Simulation summary

Calculations on cubic Co3MoN4 (P-43m) (species: N2, start: crystal) with r2SCAN yield a mass of N2 liberated in step 1 per unit mass of starting material of 8.5 %.
Calculations on Zn2PN3 (Cc) (species: N2, start: crystal) with r2SCAN yield a mass of N2 liberated in step 1 per unit mass of starting material of 20.6 %.